{"compound": "LuScSi2O7", "space_group": "C2, monoclinic", "method": "r²SCAN", "reciprocal of the direction-averaged inverse hole effective mass [m0]": 3.109}
{"compound": "NaBiSn2O6", "space_group": "P4mm, tetragonal", "system": "at 4.5 GPa", "method": "GLLB-SC", "remark": "doubtful", "reciprocal of the direction-averaged inverse hole effective mass [m0]": 2.327}
{"compound": "orthorhombic lanthanum scandate", "method": "r²SCAN", "reciprocal of the direction-averaged inverse hole effective mass [m0]": 1.582}
{"compound": "Sr2HfSnO6", "space_group": "P4/mmm, tetragonal", "system": "at 7.5 GPa", "method": "GGA-PBEsol", "remark": "doubtful", "reciprocal of the direction-averaged inverse hole effective mass [m0]": 1.218}
{"compound": "anatase-type SnO2", "space_group": "I41/amd", "system": "at 9 GPa", "method": "LDA", "remark": "doubtful", "reciprocal of the direction-averaged inverse hole effective mass [m0]": 2.829}
{"compound": "anatase titanium dioxide", "system": "-1.5% biaxial strain in the (100) plane", "method": "GFN1-xTB (tight binding)", "remark": "doubtful", "reciprocal of the direction-averaged inverse hole effective mass [m0]": 1.180, "experimental value": "unstrained TiO2 (anatase, I41/amd): hole mass 0.8 m_e (298 K)"}
{"compound": "MgZn2O3", "space_group": "Cm, monoclinic", "system": "+1.6% uniaxial strain along [100]", "method": "LDA", "reciprocal of the direction-averaged inverse hole effective mass [m0]": 0.674}
{"compound": "In2GaYN4", "space_group": "Pm, monoclinic", "system": "-1% uniaxial strain along [001]", "method": "TASK", "reciprocal of the direction-averaged inverse hole effective mass [m0]": 1.819}
{"compound": "BaPbTi2O6", "space_group": "Fm-3m, cubic", "method": "GGA-PBEsol", "reciprocal of the direction-averaged inverse hole effective mass [m0]": 0.861}
{"compound": "Ge3Si3N8", "space_group": "R3, rhombohedral", "system": "-2.4% biaxial strain in the (10-10) plane", "method": "revPBE+D3(BJ)", "remark": "doubtful", "reciprocal of the direction-averaged inverse hole effective mass [m0]": 1.406}
{"compound": "Ca2TiSnO6", "space_group": "Pmm2, orthorhombic", "method": "GGA-PBE", "remark": "doubtful", "reciprocal of the direction-averaged inverse hole effective mass [m0]": 1.562}
{"compound": "pyrite-type ruthenium disulfide", "system": "at 9 GPa", "method": "rev-vdW-DF2", "reciprocal of the direction-averaged inverse hole effective mass [m0]": 0.910}
{"compound": "In2AlP2As", "space_group": "Imm2", "system": "-2% uniaxial strain along [010]", "method": "GLLB-SC", "reciprocal of the direction-averaged inverse hole effective mass [m0]": 0.260}
{"compound": "tin carbide", "space_group": "P63mc, hexagonal", "method": "GGA-PBEsol", "reciprocal of the direction-averaged inverse hole effective mass [m0]": 0.209}
{"compound": "cubic perovskite calcium hafnate", "method": "r²SCAN", "remark": "doubtful", "reciprocal of the direction-averaged inverse hole effective mass [m0]": 1.260}
{"compound": "Zn2GeSiN4", "space_group": "Pc, monoclinic", "system": "+2.25% biaxial strain in the (001) plane, other dimensions held", "method": "GGA-PBEsol", "reciprocal of the direction-averaged inverse hole effective mass [m0]": 1.099, "average in-plane stress (tensile positive) [GPa]": 9.599}
{"compound": "orthorhombic tridymite (SiO2)", "space_group": "C2221", "system": "-1.5% uniaxial strain along [010]", "method": "GLLB-SC", "remark": "doubtful", "reciprocal of the direction-averaged inverse hole effective mass [m0]": 2.516}
{"compound": "InAlO3", "space_group": "R3c, rhombohedral", "method": "GGA-PBE", "reciprocal of the direction-averaged inverse hole effective mass [m0]": 2.898}
{"compound": "BST50", "space_group": "P4/mmm, tetragonal", "system": "at 3 GPa", "method": "GGA-PBE", "remark": "doubtful", "reciprocal of the direction-averaged inverse hole effective mass [m0]": 1.163}
{"compound": "boron nitride", "space_group": "P63/mmc, hexagonal", "system": "+1% biaxial strain in the (0001) plane", "method": "GLLB-SC", "remark": "doubtful", "reciprocal of the direction-averaged inverse hole effective mass [m0]": 1.827}
{"compound": "PbGeSi2O8", "space_group": "P3", "method": "GGA-PBE", "reciprocal of the direction-averaged inverse hole effective mass [m0]": 3.155}
{"compound": "Al4Se3S", "space_group": "P3m1, trigonal", "method": "PBE+D3(BJ)", "reciprocal of the direction-averaged inverse hole effective mass [m0]": 0.451}
{"compound": "Al3As2Sb", "space_group": "I-4m2, tetragonal", "method": "LDA", "reciprocal of the direction-averaged inverse hole effective mass [m0]": 0.210}
{"compound": "Ta3VO10", "space_group": "Pm, monoclinic", "system": "+1.6% biaxial strain in the (001) plane", "method": "r²SCAN", "reciprocal of the direction-averaged inverse hole effective mass [m0]": 2.436, "E_strain [meV atom⁻¹]": 5.165, "average in-plane stress (tensile positive) [GPa]": 3.958}